| Formula | Space group | System | Theory | Volumetric strain [%] |
|---|---|---|---|---|
| KBiO2 | R-3m | at 10 GPa | PBE | -10.79 |
| MgCdS2 | P3m1 | at 4 GPa | LDA | -5.384 |
| NbWS2Se2 | P-6m2 | at 2 GPa | PBE+D3(BJ) | -3.381 |
| hexagonal CuFeP | P-62m | at 4 GPa | PBE | -2.545 |
| tetragonal Co2IrNi | P4/mmm | at 8 GPa | PBE | -3.330 |
| tetragonal ordered Sr0.5Ca0.5TiO3 | P4/mmm | at 5 GPa | PBE | -2.694 |
| trigonal selenium | P3_221 | at 6 GPa | PBE+D3(BJ) | -13.56 |
| L10 CoNi | - | at 10 GPa | PBEsol | -3.825 |
| tetragonal O2SeV2 | I4_1md | at 4.5 GPa | PBEsol | -12.47 |
| tetragonal indium monotelluride | I4/mcm | at 6 GPa | PBE | -17.21 |
| tetragonal AlFeLa2O6 | P4/mmm | at 8 GPa | PBEsol | -3.561 |
| trigonal BiSbTe3 | P3m1 | at 0.5 GPa | r²SCAN+D3(BJ) | -1.607 |
| rhombohedral AlBrNNa | R3m | at 3 GPa | PBEsol | -12.18 |
| tetragonal C2CdPt | P4/nmm | at 5 GPa | PBE | -4.062 |
| BaZr3O6 | R32 | at 10 GPa | PBEsol | -5.846 |
| Cd3ZnSeTe3 | R3m | at 1 GPa | r²SCAN | -2.087 |
| tetragonal HfSe4Sn | P-4m2 | at 0.5 GPa | PBEsol | -0.765 |
| tetragonal CuInSn | I4mm | at 3 GPa | r²SCAN | -4.512 |
| tetragonal ZrO2 (zirconia) | P4_2/nmc | at 2.5 GPa | PBEsol | -1.279 |
| rhombohedral C7NbTa6 | R-3m | at 12 GPa | r²SCAN | -3.299 |
| PtCo2Al6 | P4/mmm | at 4 GPa | PBE | -3.016 |
| trigonal Ag2Al2Au3Cu2 | P3m1 | at 3 GPa | PBEsol | -1.979 |
| PbSnSe2 | R-3m | at 8 GPa | PBEsol | -10.82 |
| tetragonal O6PbSr2Zr | P4/mmm | at 3 GPa | PBEsol | -1.949 |